Calculated properties

Formula	Case	Method	Remark	ΔE_TS relative to the clean surface (gas-phase reference for both) [eV]
reaction SiH₂I₂* → SiHI₂* + H* on Si-terminated PtSi(011) (axes b < a < c) precovered with 6.3 Cl per nm²	1.58 nm² cell	rev-vdW-DF2	this method missed its lab check on clean surfaces' barriers; the surface itself rearranges; it binds differently on the clean surface	1.15
the reaction HCOOH* → HCOO* + H* on Ru(10-15) precovered with 1.8 (Cp) per nm²	1.69 nm² cell	r2SCAN+rVV10//rev-vdW-DF2	the same calculation in rev-vdW-DF2 missed its lab check on clean surfaces' barriers; the clean surface's cell may differ in width	-0.04
*MoO₂F₂ → *MoOF₂ + *O on CO*-precovered Mo(110), 10.7 CO* nm⁻²	1.12 nm² cell	RPBE//rev-vdW-DF2	the layer rearranges into a higher form than its reference, and a lower one may exist; the clean surface was searched harder than the layer	3.81
reaction Ni(CH₂CHCH₂)₂* → Ni(CH₂CHCH₂)(CH₂CCH₂)* + H* on Si-terminated NiSi₂(111) precovered with 5.2 CH₂CHCH₂ per nm²	1.15 nm² cell	optB88-vdW//rev-vdW-DF2	the same calculation in rev-vdW-DF2 missed its lab check on clean surfaces' barriers; the layer has a lower arrangement that the search missed; the surface itself rearranges; the search may have missed a lower arrangement of the layer; it binds differently on the clean surface	3.46